Simulation summary

Formula; Symmetry; Case; Functional; Remark; Result
cubic Cs2CeCl6; No. 225; (111) surface plane, 18.3 Å thick film; HSE06; -; "average nearest-neighbor distance 2.860 Å; vertical distance between the film's topmost and bottommost nuclei 15.47 Å; shortest nearest-neighbor distance 2.595 Å"
tetragonal Ba2TiSe4; No. 139; (100) surface plane, 9.8 Å thick film; r2SCAN; -; "average nearest-neighbor distance 2.716 Å; vertical distance between the film's topmost and bottommost nuclei 8.229 Å; shortest nearest-neighbor distance 2.354 Å"
HgTlCl; -; (100)-oriented film, film thickness ~9 Å, plane indexed on the ordered lattice, I replacing the outermost Cl atoms; PBEsol; -; "average nearest-neighbor distance 3.089 Å; vertical distance between the top and bottom atoms 7.386 Å; distance from a substituted site to the nearest host atom in the film 3.228 Å"
monoclinic NiWO4; No. 13; (010) surface plane, 5.6 Å thick film; HSE06; not the ground state; "average nearest-neighbor distance 1.799 Å; vertical distance between the film's topmost and bottommost nuclei 4.795 Å; shortest nearest-neighbor distance 1.747 Å"
monoclinic Hf2Te; No. 12; (100) surface plane, 22.6 Å thick film; r2SCAN; -; "average nearest-neighbor distance 2.927 Å; vertical distance between the film's topmost and bottommost nuclei 20.47 Å; shortest nearest-neighbor distance 2.866 Å"
tetragonal TiVW; No. 129; (100) surface plane, 7.7 Å thick film; r2SCAN; -; "average nearest-neighbor distance 2.565 Å; vertical distance between the film's topmost and bottommost nuclei 6.224 Å; shortest nearest-neighbor distance 2.482 Å"
hexagonal KZnP; No. 187; (11-20) surface plane, 10.1 Å thick film; HSE06; -; "average nearest-neighbor distance 2.582 Å; vertical distance between the film's topmost and bottommost nuclei 9.116 Å; shortest nearest-neighbor distance 2.196 Å"
tetragonal PdNiAu6; No. 139; (100) surface plane, 8.1 Å thick film; PBEsol; -; "average nearest-neighbor distance 2.711 Å; vertical distance between the film's topmost and bottommost nuclei 6.090 Å; shortest nearest-neighbor distance 2.579 Å"
cubic HfMnIrRh; No. 216; (110) surface plane, 8.9 Å thick film; PBEsol; -; "average nearest-neighbor distance 2.643 Å; vertical distance between the film's topmost and bottommost nuclei 6.797 Å; shortest nearest-neighbor distance 2.581 Å"
orthorhombic Cs2AgNbS4; No. 70; (010) surface plane, 14.1 Å thick film; HSE06; -; "average nearest-neighbor distance 2.615 Å; vertical distance between the film's topmost and bottommost nuclei 12.89 Å; shortest nearest-neighbor distance 2.264 Å"
monoclinic LaCN2F; No. 11; (110) surface plane, 12.6 Å thick film; HSE06; -; "average nearest-neighbor distance 1.683 Å; vertical distance between the film's topmost and bottommost nuclei 11.98 Å; shortest nearest-neighbor distance 1.211 Å"
tetragonal CoPt; No. 129; (001) surface plane, 21.7 Å thick film; PBEsol; -; "average nearest-neighbor distance 2.521 Å; vertical distance between the film's topmost and bottommost nuclei 19.53 Å; shortest nearest-neighbor distance 2.438 Å"
tetragonal Zr2Cu; -; (110) surface plane, 4.5 Å thick film; r2SCAN; -; "average nearest-neighbor distance 2.619 Å; vertical distance between the film's topmost and bottommost nuclei 2.098 Å; shortest nearest-neighbor distance 2.619 Å"
orthorhombic RuIr; No. 51; (001) surface plane, 18.8 Å thick film; r2SCAN; -; "average nearest-neighbor distance 2.645 Å; vertical distance between the film's topmost and bottommost nuclei 17.01 Å; shortest nearest-neighbor distance 2.601 Å"
NbAs2; C2/m; (100) surface, 12.2 Å film; r2SCAN; -; "average nearest-neighbor distance 2.621 Å; vertical distance between the film's topmost and bottommost nuclei 10.71 Å; shortest nearest-neighbor distance 2.534 Å"
Ti5ZnSb2; I4/mcm; (101) surface, 4.6 Å film; r2SCAN; -; "average nearest-neighbor distance 2.685 Å; vertical distance between the film's topmost and bottommost nuclei 3.404 Å; shortest nearest-neighbor distance 2.580 Å"
tetragonal FePt2Ni; No. 119; (100) surface plane, 3.7 Å thick film; r2SCAN; -; "average nearest-neighbor distance 2.448 Å; vertical distance between the film's topmost and bottommost nuclei 1.911 Å; shortest nearest-neighbor distance 2.370 Å"
rhombohedral RuCo5Ni; No. 160; (11-20) surface plane, 5.0 Å thick film; r2SCAN; -; "average nearest-neighbor distance 2.364 Å; vertical distance between the film's topmost and bottommost nuclei 3.738 Å; shortest nearest-neighbor distance 2.327 Å"
YbNi4P2; P42/mnm; (001) surface, 3.5 Å film; r2SCAN; -; "average nearest-neighbor distance 2.241 Å; vertical distance between the film's topmost and bottommost nuclei 2.201 Å; shortest nearest-neighbor distance 2.137 Å"
trigonal CoAg; No. 164; (10-10) surface plane, 7.0 Å thick film; r2SCAN; -; "average nearest-neighbor distance 2.531 Å; vertical distance between the film's topmost and bottommost nuclei 5.687 Å; shortest nearest-neighbor distance 2.345 Å"
hexagonal Nb2ZnAl3; No. 194; (10-10) surface plane, 13.3 Å thick film; r2SCAN; -; "average nearest-neighbor distance 2.625 Å; vertical distance between the film's topmost and bottommost nuclei 12.40 Å; shortest nearest-neighbor distance 2.411 Å"
tetragonal HfRuPdGa; No. 119; (100) surface plane, 4.2 Å thick film; r2SCAN; -; "average nearest-neighbor distance 2.578 Å; vertical distance between the film's topmost and bottommost nuclei 2.556 Å; shortest nearest-neighbor distance 2.568 Å"
monoclinic Tl2RuCl2Br4; No. 12; (001) surface plane, 11.7 Å thick film; r2SCAN; -; "average nearest-neighbor distance 2.621 Å; vertical distance between the film's topmost and bottommost nuclei 9.184 Å; shortest nearest-neighbor distance 2.277 Å"
Ni2AuSn2; P3m1; (11-20) surface, 4.3 Å film; r2SCAN; -; "average nearest-neighbor distance 2.572 Å; vertical distance between the film's topmost and bottommost nuclei 2.695 Å; shortest nearest-neighbor distance 2.559 Å"
hexagonal Ta2Co3Sn; No. 194; (10-10) surface plane, 4.3 Å thick film; r2SCAN; -; "average nearest-neighbor distance 2.401 Å; vertical distance between the film's topmost and bottommost nuclei 3.132 Å; shortest nearest-neighbor distance 2.222 Å"
tetragonal LaPdAuSn2; No. 129; (100) surface plane, 4.6 Å thick film; r2SCAN; -; "average nearest-neighbor distance 2.765 Å; vertical distance between the film's topmost and bottommost nuclei 2.977 Å; shortest nearest-neighbor distance 2.684 Å"
monoclinic FePdSb4; No. 14; (001) surface plane, 12.8 Å thick film; PBEsol; -; "average nearest-neighbor distance 2.536 Å; vertical distance between the film's topmost and bottommost nuclei 10.47 Å; shortest nearest-neighbor distance 2.422 Å"
cubic WMn2Si; No. 225; (110) surface plane, 6.1 Å thick film; PBEsol; -; "average nearest-neighbor distance 2.440 Å; vertical distance between the film's topmost and bottommost nuclei 4.250 Å; shortest nearest-neighbor distance 2.412 Å"
tetragonal BaRh2Zn2; No. 139; (100) surface plane, 6.7 Å thick film; r2SCAN; -; "average nearest-neighbor distance 2.611 Å; vertical distance between the film's topmost and bottommost nuclei 4.732 Å; shortest nearest-neighbor distance 2.401 Å"
hexagonal BaIr; No. 194; (11-20) surface plane, 10.5 Å thick film; r2SCAN; -; "average nearest-neighbor distance 2.774 Å; vertical distance between the film's topmost and bottommost nuclei 8.260 Å; shortest nearest-neighbor distance 2.422 Å"
hexagonal Mg3Y3PdCu2; No. 189; (10-10) surface plane, 6.4 Å thick film; r2SCAN; -; "average nearest-neighbor distance 2.766 Å; vertical distance between the film's topmost and bottommost nuclei 4.930 Å; shortest nearest-neighbor distance 2.623 Å"
trigonal Au3In3BiSb2; No. 156; (11-20) surface plane, 9.3 Å thick film; PBEsol; -; "average nearest-neighbor distance 2.804 Å; vertical distance between the film's topmost and bottommost nuclei 7.960 Å; shortest nearest-neighbor distance 2.738 Å"